HgBe2Te3 (Cc)
functional: HSE06
calculated band gap: 2.12 eV